{"compound": "Ni2LaPC", "space_group": "Cmcm", "method": "HISS+SOC", "DOS within ~0.2 eV of E_F [states/eV per atom]": 0.410}
{"compound": "LaSc3S4", "space_group": "Pm-3m", "system": "+1.5% biaxial strain in the (001) plane", "method": "HSE12", "DOS within ~0.2 eV of E_F [states/eV per atom]": 0.447, "E_strain [meV/atom]": 6.992, "avg. in-plane stress (+ = tension) [GPa]": 3.587}
{"compound": "ZnInYLa", "space_group": "F-43m", "method": "MS2", "DOS within ~0.2 eV of E_F [states/eV per atom]": 0.830, "average Fermi velocity [10⁵ m/s]": 2.816}
{"compound": "Ti6CSb2", "space_group": "P-62m", "method": "DFT (r2SCAN)", "DOS within ~0.2 eV of E_F [states/eV per atom]": 0.857}